Crystal & Symmetry & Case & Theory & Remark & Result \\
\hline
MnO₃Zn₂ & Cc & - & DFT (r2SCAN) & - & maximum local spin moment 4.116 Bohr magnetons \\
Li₂O₄Rb₂Th & C2/m & Ta incorporated on the Th sublattice (Ta_{Th}), 25% Ta-doped & DFT (r2SCAN) & doubtful: the result may have an error that comes from the set-up or the analysis & maximum local spin moment 0.085 Bohr magnetons \\
SSeSn & P3m1 & P incorporated on the Se sublattice (P_{Se}) (site 4 of 4), 8.33% P-doped & BLYP+D3 & - & maximum local spin moment 0.430 Bohr magnetons \\
Co3PtNi2 & C2/m & - & HSE12s & doubtful: the run may have ended in a false, metastable or unconverged electronic or spin state & maximum local spin moment 2.402 Bohr magnetons \\
SiO₂ (silicon dioxide) & P1 & Nb incorporated on the Si sublattice (Nb_{Si}) (site 2 of 4), 25% Nb-doped & DFT (r2SCAN) & doubtful: differences from other cells or methods may come from unequal k-meshes, smearings or other settings & maximum local spin moment 0.670 Bohr magnetons \\
KSmF4 & Pnma & (001) surface, 7.7 Å film & r2SCAN+SOC & - & maximum local spin moment 4.773 Bohr magnetons; largest single-atom μ_orb (magnitude) 0.605 Bohr magnetons \\
MnNi₅Pt₆ & P2/m & (001) facet, 6.5-Å-thick slab & HISS & - & maximum local spin moment 4.288 Bohr magnetons \\
HfMnO4 & P2/c & (010) surface, 15.4 Å film & hybrid DFT (HSE06) & not the ground state & maximum local spin moment 2.682 Bohr magnetons \\
BrSbSr₂ & R3̄m & neutral Sb vacancy defect (Vac_{Sb}), supercell size: 28 atoms & hybrid DFT (HSE06) & - & maximum local spin moment 0.009 Bohr magnetons \\
ClCs₂ORb & Cmcm & N incorporated on the O sublattice (N_{O}), 1 in every 6 substituted & DFT (r2SCAN) & doubtful & maximum local spin moment 0.942 Bohr magnetons \\
CaNi2RuO6 & R3 & neutral He interstitial, 40-atom cell & DFT (r2SCAN) & - & maximum local spin moment 1.733 Bohr magnetons \\
Be₂F₈K₂Sr & R3̄m & Ga incorporated on the Be sublattice (Ga_{Be}), 1 in every 8 substituted & r2SCAN-L & doubtful: differences from other cells or methods may come from unequal k-meshes, smearings or other settings & maximum local spin moment 0.379 Bohr magnetons \\
Cr₂HfN₅Nb₂ & R3m & - & DFT (r2SCAN) & - & maximum local spin moment 2.507 Bohr magnetons \\
Cl₂I₂K₂Mg & I4/mmm & neutral interstitial H atom (Hᵢ), supercell size: 35 atoms & TASK & doubtful: differences from other cells or methods may come from unequal k-meshes, smearings or other settings & maximum local spin moment 0.367 Bohr magnetons \\
Mn2SnS6 & C2/m & - & v2-sregTM & - & maximum local spin moment 2.961 Bohr magnetons \\
AlO₃V & P2₁/m & (100) facet, 4.9-Å-thick slab & DFT (r2SCAN) & not the ground state & maximum local spin moment 1.443 Bohr magnetons \\